Q: What does r2SCAN+rVV10 give for F adsorbed on clean Rh(100), coverage 3.5 nm⁻² (cell area 1.15 nm²) (remark: from a provisional projection; its electronic state is in doubt)?
A: The bond-averaged F-Rh ICOHP for added F atoms with Rh coordination number 2 is -2.20 eV and the ⟨ICOBI⟩(F–Rh), added F, CN_Rh = 2 is 0.25.

Task: estimate the HSE06-D3(BJ)//r2SCAN+rVV10 result for the reaction O-TaCl4* + H2O → O-TaCl3(OH)* + HCl (co-reactant's ligand exchange; following O-H* + TaCl5 → O-TaCl4* + HCl; the grafted Ta is bonded to two O of the surface) on monoclinic HfO2(001) bearing 7.6 bridging OH per nm² (hydroxylated) (simulation cell of area 1.06 nm²).
Answer: calculated HOMO–LUMO gap of the thin slab before reaction (including surface states) 4.50 eV, E_HOMO − E_vac of the slab before the reaction step -8.46 eV and lowest unoccupied eigenvalue of the slab prior to the step (E_vac = 0) -3.95 eV

Task: estimate the RPBE ΔSCF on r2SCAN+rVV10 geometries result for a surface Ta atom (bonded to 3 N, and to 2 Cl of the adsorbate; level with the adsorbate-free surface's top heavy atom; one of 2 alike) beside reacted MoCl5 (split into Cl2Mo (on Ta) and 3 × Cl (on Ta)) on bare θ-TaN(0001), ending in Ta (coverage 1.12 per nm²) (remark: its lab check passed, but had no case like this; the surface is metastable, as it has a lower form; other products may be lower).
Answer: Ta 4f7/2 chemical shift referenced to the substrate's own Ta 4f7/2 line -0.33 eV

Task: estimate the r2SCAN result for a (210)-oriented CoSi2 surface (space group Fm-3m) (CaF2 prototype, 15.4 Å slab, (1×1) cell, relaxed, split where adjacent atomic planes are 0.59 Å apart, on the Si-terminated face (other face Co-terminated), the Si atom 1.02 Å below the topmost atom) (remark: r2SCAN probably overstates the clean faces' magnetism).
Answer: outward displacement from the ideal bulk position 0.05 angstrom, magnitude of the lateral shift from the unrelaxed bulk position 0.05 angstrom, QTAIM atomic charge 0.30 e and closest Si-Co contact 2.317 angstrom

Task: estimate the HSE06 on r2SCAN geometries result for a Ga atom (bonded to 5 O; to 4 O without the defect; 2.44 Å from the defect) at an O vacancy holding two H (charge +2; as one H on metal and a hydroxyl; the missing O was bonded to 1 In and 2 Ga; nearest metals Ga at 1.9 Å, In at 2.2 Å, Ga at 2.5 Å, Ga at 2.8 Å and Ga at 3.6 Å) in In-Ga-O in the amorphous phase (In:Ga at. ratio 1:2) (remark: such values missed their lab check; a learned potential made the glass).
Answer: ⁷¹Ga C_Q -17.0 MHz

Q: What does optB88-vdW//rev-vdW-DF2 give for CHCNH2 on the Al/Cu-terminated η2-CuAl(001) surface, with a the longest and b the shortest cell axis (remark: the same calculation in rev-vdW-DF2 missed its lab check)?
A: The adsorption energy (negative values indicate binding) is -2.73 eV and the formation energy relative to CH4(g), NH3(g) and H2(g) is 2.31 eV.

Q: What does TASK give for Al-vacancy defect near the interface between Al2O3 and Al0.25Ga0.75N(0001) (in Al0.25Ga0.75N, 3.4 Å from interface 1 (Al0.25Ga0.75N (0001), Ga face, against Al2O3), 4 N neighbours) (remark: one site in one model; the defect moves or rebonds away from this site; the same calculation in HSE06 missed its lab check)?
A: The disproportionation energy U_eff for 2 D^q → D^(q+1) + D^(q−1), q = +3 is 1.53 eV.

Task: estimate the r2SCAN+rVV10 result for wurtzite GaN co-doped with Ca (16.7% of cation sites) and Zr (16.7% of cation sites) ((0001)-oriented film at 0% biaxial strain, single Ga32Ca8Zr8N48 special quasirandom structure).
Answer: density ρ 5.302 g/cm³, effective IR-active phonon frequency for E ⊥ c 490 cm-1 and effective polar optical phonon frequency parallel to the c axis 420 cm-1

Q: What does B3LYP-D4/C-PCM give for the third transition state in the aqueous cleavage of the Si-O bond of Si-OH at a corner of the cage Si4O6, whose other corners bear H (a cluster model of SiO2) by HF2⁻ (3 further explicit waters, etchant at 1 mol/L, associative path; at this point: Si-O breaks)?
A: The Si(central)–O(leaving) bond length is 2.940 angstrom and the imaginary frequency (absolute value) is 72 cm-1.

Task: estimate the HSE06 result for C at the N position in BN (space group F-43m) (spin state with total moment 1 μB for defect charge 0 and 0 μB for defect charge -1).
Answer: (0/-) CTL above the VBM 1.00 eV and (0/-) CTL below the CBM 4.79 eV

Task: estimate the HSE06 ΔSCF result for an added P atom (bonded to 2 O at 1.54 to 1.70 Å and 1 P at 2.36 Å; 0.4 Å into the InP from the interface) at P on In's site (charge 0; 0.4 Å into the InP from the interface) in a stack of Al2O3 on the In-terminated InP(001) surface (remark: atoms' shifts narrowly missed their lab check; one small model of the interface; this charge may be bound only by the small cell).
Answer: P 2p binding energy minus its average over interior sites of the InP without the defect 2.66 eV

Q: What does rev-vdW-DF2//r2SCAN+rVV10 give for the reaction HCl(g) → HCl(surface, split or whole) on MgO(111) (hydroxylated, initial bridging OH: 13.1 nm⁻², HCl adsorbed: 6.6 nm⁻²) (cell area 0.92 nm²) (remark: not checked against measurements; a rebuilt layer, which a real surface needn't reach)?
A: The cumulative average reaction energy up to this coverage, starting from zero is -0.80 eV and the mean differential reaction energy over the coverage step from 4.4 per nm² to this coverage is -0.84 eV.

Q: What does HSE06 give for interstitial Ti in Ge-I (at the measured lattice, charge +1, spin 3/2, about Td symmetry, nucleus: Ge with 4 Ge at 2.44 to 2.52 Å and 1 Ti at 2.88 Å, 2.88 Å from the atom with the most spin, mean of 6 alike) (remark: the isotropic part lacks core polarization)?
A: The ⁷³Ge Fermi contact hyperfine interaction is 0.33 MHz and the ⁷³Ge dipolar hyperfine constant T (A∥ = a_iso + 2T) is -1.42 MHz.

Q: What does r2SCAN+rVV10 give for TiO2 (α-PbO2 prototype, 16 f.u.) with 1 Y-for-Ti and 1 P-for-Ti substitutions (most stable configuration found, fully relaxed cell, P1 symmetry) (remark: not checked against measurements; the α-PbO2-type cell is partly reconstructed; the α-PbO2-type cell's phonons weren't tested)?
A: The smallest unit-cell parameter is 4.570 angstrom, the intermediate lattice parameter is 4.887 angstrom, the longest cell parameter is 5.563 angstrom, the volume per f.u. is 31.06 Å^3 and the maximum displacement from an ideal lattice site is 0.75 angstrom.

Task: estimate the RPBE result for H diffusion along the Σ17 (410)[001] symmetric tilt grain boundary in fcc Cu (remark: the same calculation in r2SCAN missed its lab check).
Answer: activation energy for diffusion along [001] (including any defect formation energy) 0.15 eV, activation energy for diffusion along [1-40] (including any defect formation energy) 0.47 eV, change in diffusion activation energy from bulk to boundary (direction of lowest activation energy) -0.16 eV and activation enthalpy of s·δ·D_gb relative to volume diffusion, lowest-energy direction -0.38 eV

Task: estimate the DD-PBE0 on r2SCAN+rVV10 geometries result for rutile-structured TiO2 with P-for-Ti substitutions and Ti vacancies (4 and 1, respectively, per 12 f.u.) (most stable configuration found, fully relaxed cell, C2 symmetry) (remark: not checked against measurements; the rutile cell is partly reconstructed).
Answer: calculated band gap E_g 4.45 eV

Task: estimate the r2SCAN ΔSCF on r2SCAN+rVV10 geometries result for a C atom (bonded to O and Co) of intact adsorbed Co(CO)3(NO) on Ru(0001) (clean surface) (areal coverage of 0.99 per square nanometer) (remark: not checked against measurements; partly dissociated, with a bond stretched by over 18%).
Answer: C 1s CLS with the bare substrate's work function added, vs. gaseous Co(CO)3(NO) (C site bonded to O and Co) -2.96 eV, initial-state part of the C 1s shift (relative to C bonded to O and Co in gaseous Co(CO)3(NO), after adding the adsorbate-free surface's work function) -0.30 eV and final-state (screening) part of the C 1s shift (relative to C bonded to O and Co in gaseous Co(CO)3(NO), after adding the adsorbate-free surface's work function) -2.66 eV

Task: estimate the ωB97M-V//ωB97X-D3(BJ) result for SiClI3 + HI → SiI4 + HCl (gas-phase protonolysis).
Answer: Eckart κ(T) for the highest transition state at T = 100 °C 1.1, Eckart κ(T) for the highest transition state at T = 200 °C 1.1, Eckart κ(T) for the highest transition state at T = 300 °C 1 and Eckart κ(T) for the highest transition state at T = 400 °C 1

Task: estimate the HISS + transition-state theory with a kT/h prefactor result for an O dangling bond (backed by two Al) near the interface of amorphous Al2O3 on monolayer WSe2 (1.3 Å into the amorphous Al2O3 from interface 1, total charge 0, reaction: O-H → bare O + H on a nearby anion) (remark: one path at one site in one model; may include a change elsewhere in the stack; not checked against measurements).
Answer: order of magnitude, log10(k/s⁻¹), of the forward rate with zero-point vibrational energy correction at 125 °C 7.0, order of magnitude, log10(k/s⁻¹), of the forward rate with zero-point vibrational energy correction at 400 °C 9.7, common logarithm of the zero-point-corrected back-reaction rate in s⁻¹ at 125 °C 8.3 and common logarithm of the zero-point-corrected back-reaction rate in s⁻¹ at 400 °C 10.4

Task: estimate the RPBE on rescaled r2SCAN geometries result for a suspended 0.56 nm diameter [110]-oriented nanowire of Al3Hf (space group I4/mmm) (D022, Al6Hf2 per repeat unit, i.e. 8 atoms) (remark: partly reconstructed from the ideal cut; functionals differ widely on its moments).
Answer: largest atomic moment, m_max 0.26 μB, lowest signed atom-resolved magnetic moment (positive along the largest moment) 0.00 μB and net total of the atom-resolved magnetic moments (8-atom cell) 0.60 μB

Task: estimate the r2SCAN+rVV10 result for the band of the antisymmetric C-H stretch of CH3 bonded to N (3 modes per cell) at the reacting site after the step SiMe3(NMe2) → SiMe3* + NMe2* on W(110), with half a layer of O in threefold hollows (2×1) (1.1 nm² cell) (remark: not checked against measurements; the product may have lower forms).
Answer: I_IR per cell (E ⊥ surface) 6.5 km/mol

Q: What does r2SCAN+rVV10 give for a shorted capacitor of wurtzite Al0.67Sc0.33N (0001) between Mo(110) electrodes (8 cation planes thick, ordered alloy with zigzag chains of the rarer cation, bcc Mo strained to fit the film, single domain, with In in place of all the outermost cations at its top interface, polarized away from the top interface, at the interface that the polarization points toward) (remark: not checked against measurements; an interface reacted)?
A: The number of contacts per unit area between film Sc and electrode Mo atoms is 15.7 per nm², the d_min(Sc_film–Mo_electrode) is 2.78 angstrom and the average Sc(film)–Mo(electrode) contact distance is 3.43 angstrom.

Q: What does PBEsol on r2SCAN geometries give for Pd at the N position in HfN (space group Fm-3m) (remark: not checked against measurements)?
A: The E_sol(Pd) vs. bulk Pd and N2 is 6.51 eV.

Task: estimate the r2SCAN+rVV10 on r2SCAN geometries result for interstitial Ir in amorphous TiO2 (average of the lowest-energy sites of the cells) (remark: not checked against measurements; a learned potential made the glass).
Answer: (3+/+) CTL above the VBM 2.13 eV

Q: What does r2SCAN give for CdS:Ga (wurtzite, P63mc) with Ga_Cd on 6.25% of the Cd sublattice, 1.2×10²¹ cm⁻³ (periodically repeated neutral impurity, at the pure host's r2SCAN+rVV10 lattice constants, SOC not included) (remark: not checked against measurements)?
A: The valence-band shift ΔE_v relative to the undoped crystal, aligned at the host cores is -0.062 eV, the VBM spectral weight is 88 %, the Ga contribution to the valence band maximum is 0.2 %, the CBM shift upon doping, with host-core alignment is -0.277 eV, the band-unfolding weight of the CBM state is 85 % and the fraction of the conduction band edge state on gallium is 12 %.

Q: What does PBE0-D3(BJ)/SMD//B3LYP-D4 with 12 explicit outer waters give for the electrode reaction [TiCl3(OH)(H2O)2](aq) + e⁻ → [TiCl3(OH)(H2O)2]⁻(aq) (remark: the method's mean absolute error on like measurements is 0.19 V)?
A: The E°_red (vs. SHE) is 0.08 V.

Task: estimate the harmonic transition-state theory on r2SCAN+rVV10//rev-vdW-DF2 result for the reaction PtO(MeCp)* → PtO* + (MeCp)* on Pt(111) (remark: the same calculation in rev-vdW-DF2 missed its lab check on barriers; an adsorbate's ring lies on the surface, and has nearly left its metal; may include the slab's own magnetism; the barrier may be far too high, as the path may not begin at the reactant's lowest pose).
Answer: log10 of the forward rate coefficient in s⁻¹ at 200 °C 5.3, log10 of the forward rate coefficient in s⁻¹ at 300 °C 6.8 and log10 of the forward rate coefficient in s⁻¹ at 400 °C 7.8

Task: estimate the PBE0-D3(BJ)//ωB97X-D3(BJ) result for the gas-phase ligand exchange Rh(Me-amd)(CO)2 + Al(CH3)3 → Rh(CH3)(CO)2 + Al(Me-amd)(CH3)2 (Me-amd: N,N'-dimethylacetamidinate) (remark: not checked against measurements; one step's saddle wasn't found in DFT).
Answer: relative enthalpy ΔH of the singlet TS in step 1 of 2 at 298 K (separated reactants as zero) -51.7 kJ mol⁻¹

Task: estimate the HSE06 result for Ge at the Ga position in ordered Ga0.75Al0.25P (space group P-43m) (ordered alloy) (remark: this method missed its lab check).
Answer: maximum stable charge state, q_max 1 e and q_min (lowest stable charge state) 0.00 e

Task: estimate the r2SCAN result for As on O's site in monoclinic ZrO2 (space group P21/c) (on the O site with 3 Zr neighbours at a mean 2.09 Å, net spin 1 μB at charge +6 and 0 μB at charge +5, in a metastable form at charge +6) (remark: it has rearranged away from the named sites; one charge is never the lowest (negative U); an unsure charge correction; one charge would lose its carrier to a band).
Answer: mass-weighted atomic displacement between the relaxed +6 and +5 charge states 2.27 amu^½ Å and peak atomic displacement for the +6/+5 charge-state pair 0.14 angstrom

Task: estimate the r2SCAN result for Au migration by the vacancy mechanism in Nb2N (space group P-31m) (on Nb's site, paired with a vacancy of Nb) (remark: not checked against measurements; activation energies built on it missed their lab check).
Answer: barrier to migration parallel to the (001) plane 3.50 eV, E_m (3D), upper bound 3.77 eV and maximum saddle-point energy of the dopant-moving jumps, with the lowest dopant–vacancy pair as zero 0.78 eV

Q: What does RPBE give for OH on unpassivated, bare Re(0001) (molecularly adsorbed at 0.95 per nm²) (remark: the same calculation in r2SCAN+rVV10 missed its lab check)?
A: The E_ads (negative for stable adsorption) is -3.20 eV.